First-principles data

uncoated beta-Ga₂O₃(010), ordered monolayer of the amine C8H19N (R-NH2 → RNH2*, R = octyl), molecular coverage 2.91 nm⁻², 2 per periodic cell; rev-vdW-DF2 (remark: this kind of calculation missed its lab check; includes a rearrangement of the surface); molecular layer thickness, taken as the vertical distance from the uncoated surface's top atom to the layer's top atom, H not counted 6.8 angstrom
bare (001) surface of the monoclinic polymorph of ZrO₂, ordered monolayer of the alcohol C8H18O (R-OH → RO* + H*, R = octyl, H* on a surface anion), molecular coverage 2.48 nm⁻², 2 per periodic cell; rev-vdW-DF2 (remark: this kind of calculation missed its lab check); molecular layer thickness, taken as the vertical distance from the uncoated surface's top atom to the layer's top atom, H not counted 5.5 angstrom
clean AlN(10-10), ordered monolayer of the carboxylic acid C12H24O3 (R-COOH → RCOO* + H*, R = 11-hydroxyundecyl, H* on a surface anion), molecular coverage 3.24 nm⁻², 1 per periodic cell; rev-vdW-DF2 (remark: this kind of calculation missed its lab check); molecular layer thickness, taken as the vertical distance from the uncoated surface's top atom to the layer's top atom, H not counted 11.0 angstrom
clean Rh(111), ordered monolayer of the thiol C7H8S (R-SH → RS* + ½ H2, R = benzyl), molecular coverage 4.02 nm⁻², 2 per periodic cell; rev-vdW-DF2 (remark: this kind of calculation missed its lab check); molecular layer thickness, taken as the vertical distance from the uncoated surface's top atom to the layer's top atom, H not counted 6.5 angstrom
pristine (110) surface of rutile SnO₂, ordered monolayer of the phosphonic acid C7H9O3P (R-PO(OH)2 → RPO3H* + H*, R = benzyl, H* on a surface anion), molecular coverage 4.66 nm⁻², 2 per periodic cell; rev-vdW-DF2 (remark: this kind of calculation missed its lab check; sensitive to the slab's thickness; not every molecule is bonded to the surface; a proton has passed between the heads, so the equation gives their average form); molecular layer thickness, taken as the vertical distance from the uncoated surface's top atom to the layer's top atom, H not counted 7.6 angstrom
clean GaN(10-10), ordered monolayer of the amine C6H7N (R-NH2 → RNH2*, R = phenyl), molecular coverage 2.43 nm⁻², 2 per periodic cell; rev-vdW-DF2 (remark: this kind of calculation missed its lab check; protons moved, so the layer isn't quite the equation's product); molecular layer thickness, taken as the vertical distance from the uncoated surface's top atom to the layer's top atom, H not counted 3.8 angstrom
bare tetragonal SrTiO3(001), TiO2-ended, ordered monolayer of the sulfonic acid C18H38O3S (R-SO3H → RSO3* + H*, R = octadecyl, H* on a surface anion), molecular coverage 4.95 nm⁻², 3 per periodic cell; rev-vdW-DF2 (remark: this kind of calculation missed its lab check); molecular layer thickness, taken as the vertical distance from the uncoated surface's top atom to the layer's top atom, H not counted 22.8 angstrom
clean Ni(111), ordered monolayer of the carboxylic acid C9H18O2 (R-COOH → RCOO* + ½ H2, R = octyl), molecular coverage 5.5 nm⁻², 2 per periodic cell; rev-vdW-DF2 (remark: this kind of calculation missed its lab check); molecular layer thickness, taken as the vertical distance from the uncoated surface's top atom to the layer's top atom, H not counted 12.1 angstrom
bare θ-TaN(0001), ending in Ta, ordered monolayer of the amine C12H27N (R-NH2 → RNH2*, R = dodecyl), molecular coverage 3.84 nm⁻², 2 per periodic cell; rev-vdW-DF2 (remark: this kind of calculation missed its lab check); molecular layer thickness, taken as the vertical distance from the uncoated surface's top atom to the layer's top atom, H not counted 12.3 angstrom
clean Ta(110), ordered monolayer of the alcohol C18H38O (R-OH → RO* + ½ H2, R = octadecyl), molecular coverage 3.72 nm⁻², 2 per periodic cell; rev-vdW-DF2 (remark: this kind of calculation missed its lab check); molecular layer thickness, taken as the vertical distance from the uncoated surface's top atom to the layer's top atom, H not counted 16.9 angstrom
pristine (101) face of TiO₂ in the anatase structure, ordered monolayer of the carboxylic acid C13H23F3O2 (R-COOH → RCOO* + H*, R = 12,12,12-trifluorododecyl, H* on a surface anion), molecular coverage 3.88 nm⁻², 3 per periodic cell; rev-vdW-DF2 (remark: this kind of calculation missed its lab check; protons moved, so the layer isn't quite the equation's product); molecular layer thickness, taken as the vertical distance from the uncoated surface's top atom to the layer's top atom, H not counted 13.6 angstrom
bare MgO(100), ordered monolayer of the amine C4H11N (R-NH2 → RNH2*, R = butyl), 4.55 molecules per nm², 2 per cell; rev-vdW-DF2 (remark: this kind of calculation missed its lab check); molecular layer thickness, taken as the vertical distance from the uncoated surface's top atom to the layer's top atom, H not counted 6.2 angstrom
clean Au(111), ordered monolayer of the amine C12H27N (R-NH2 → RNH2*, R = dodecyl), molecular coverage 5.49 nm⁻², 2 per periodic cell; rev-vdW-DF2 (remark: this kind of calculation missed its lab check; without the herringbone reconstruction; not every molecule is bonded to the surface); molecular layer thickness, taken as the vertical distance from the uncoated surface's top atom to the layer's top atom, H not counted 16.9 angstrom
bare (001) surface of the monoclinic polymorph of HfO₂, ordered monolayer of the carboxylic acid C8H8O2 (R-COOH → RCOO* + H*, R = benzyl, H* on a surface anion), molecular coverage 2.53 nm⁻², 2 per periodic cell; rev-vdW-DF2 (remark: this kind of calculation missed its lab check; includes a rearrangement of the surface); molecular layer thickness, taken as the vertical distance from the uncoated surface's top atom to the layer's top atom, H not counted 5.2 angstrom
clean Ru(0001), ordered monolayer of the thiol C18H38S (R-SH → RS* + ½ H2, R = octadecyl), molecular coverage 3.97 nm⁻², 1 per periodic cell; rev-vdW-DF2 (remark: this kind of calculation missed its lab check); molecular layer thickness, taken as the vertical distance from the uncoated surface's top atom to the layer's top atom, H not counted 17.8 angstrom